## La2MnRh2 [Immm]
DFT-r2SCAN results
quadrupole coupling size (Mn): 62.8 MHz
highest NQR line (Mn): 17.3 MHz
field gradient Vzz (Rh): 9.98 ×10²¹ V/m²
field gradient's asymmetry (Rh): 0.98

## NiSbSm [F-43m]
DFT-HSE06 results
remark: 4f levels left out
calculated least direct gap: 1.53 eV
calculated band gap with spin-orbit coupling: 0.49 eV
calculated least direct gap with spin-orbit coupling: 1.43 eV

## LaMo2O8Rb [P4/nnc]
r2SCAN shifted to the HSE06 gap results
refractive index at 589 nm (across c): 1.98
refractive index at 589 nm (along c): 2.02

## La2Rh3RuSi4 [P-4m2]
DFT-r2SCAN results
field gradient Vzz (La): -8.92 ×10²¹ V/m²
field gradient's asymmetry (La): 0.05
quadrupole coupling size (La): 44.5 MHz
highest NQR line (La): 9.52 MHz
field gradient Vzz (Ru): 0.92 ×10²¹ V/m²
field gradient's asymmetry (Ru): 0.00

## In4Ni2SrY [Amm2]
DFT-r2SCAN results
mean Bader basin volume (Sr): 18.5 Å³
mean Bader basin volume (Y): 17.8 Å³
mean Bader basin volume (Ni): 18.5 Å³
mean Bader basin volume (In): 25.3 Å³

## KNaMnH9 [Pnma]
r2SCAN with spin–orbit coupling results
valence spin splitting: 0.00 meV
valence spin splitting coefficient α: 0.00 eV Å
conduction spin splitting: 0.00 meV
conduction spin splitting coefficient α: 0.00 eV Å

## AlCo2Gd6 [Immm]
DFT-r2SCAN results
mean Bader charge (Gd): 0.87 e
mean Bader charge (Co): -1.67 e
mean Bader charge (Al): -1.86 e

## Te4ThTl4 [C2/m]
r2SCAN+rVV10 results
electron mass (along b): 0.59 m_e
electron mass (at 7° from [10−1]): 0.70 m_e
electron mass (at 12° from [101]): 0.86 m_e